Computed values

1. hexagonal calcium zinc oxysulfide in P6$_3$mc, no. 186, (11$\bar{2}$0) surface, t$_{film}$ = 3.7 Å: r²SCAN ionization energy 5.6 eV
2. HfZr3Sb2As2 in P3m1, neutral Zr vacancy (site 3 of 3), 32-atom cell, from the pure elements: r²SCAN formation energy 2.8 eV
3. tetragonal Ca$_5$PdAg$_4$ in P4/mmm, no. 123: PBEsol (remark: without LO-TO splitting) highest zone-center phonon 219 cm⁻¹
4. trigonal In$_4$NP$_3$ in P3m1, no. 156, (11$\bar{2}$0) surface, t$_{film}$ = 6.0 Å: PBEsol electron affinity 4.4 eV
5. L12 TiIr3 in Pm-3m, Mn substituting for Ir, 1 in 24: r²SCAN lattice constant a 3.851 Å, mean distance from the doped site to its 12 nearest neighbours 2.729 Å, change in volume per atom -0.021 %
6. triclinic Cs$_2$PbO$_2$ in P$\bar{1}$, no. 2, point defect K$_\text{Cs}$ (site 3 of 4), 1 out of 16: HSE06 substitution energy 0.0 eV
7. orthorhombic InGa$_3$N$_2$As$_2$ in Cmm2, no. 35: PBEsol density of states within about 0.4 eV of the Fermi level 0.157 states/eV per atom
8. tetragonal Hf$_2$Zr$_2$Pt$_3$Au in I4mm, no. 107: PBEsol volume 18 Å³ per atom
9. hexagonal CePdSb in P6$_3$/mmc, no. 194: PET-OMat-S (machine-learned potential) shear modulus (Hill average) 30.40 GPa, Young's modulus (Hill average) 79.92 GPa, elastic constant C11 141.4 GPa, elastic constant C12 81.76 GPa, elastic constant C13 44.76 GPa, elastic constant C33 75.17 GPa
10. Ba2Sr2P2O in I4/mmm, (100) surface, 9.6 Å film: r2SCAN+D4 surface energy 0.8 J/m²
11. Zr3VIn2C2 in P3m1: LDA (remark: doubtful: it includes the strain energy of another functional's geometry) formation energy -0.6 eV per atom
12. trigonal InAl$_5$P$_3$As$_3$ in P3m1, no. 156, point defect P$_\text{As}$ (q = 0) (site 1 of 3), calculated in a cell of 36 atoms: r²SCAN density of states within about 0.4 eV of the Fermi level 0.204 states/eV per atom
13. hexagonal WMo$_2$Ru$_3$ in P$\bar{6}$m2, no. 187, (11$\bar{2}$0) surface, t$_{film}$ = 5.5 Å: r²SCAN work function 4.4 eV
14. LiZn2GaO4 in I-42m, neutral Li-on-Zn antisite, 32-atom cell: PBEsol+D3(BJ) (remark: doubtful) net spin moment of the cell 0.427 μB, largest spin moment on one atom 0.044 μB
15. monoclinic Ti$_3$VC$_2$N$_2$ in Cm, no. 8, point defect B$_\text{i}$ (q = 0), 32-atom simulation cell, with respect to the elemental phases: PBEsol formation energy 1.9 eV
16. hexagonal HfCu$_2$ in P6/mmm, no. 191, (11$\bar{2}$0) surface, t$_{film}$ = 8.4 Å: r²SCAN (remark: doubtful) density of states within about 0.2 eV of the Fermi level 0.707 states/eV per atom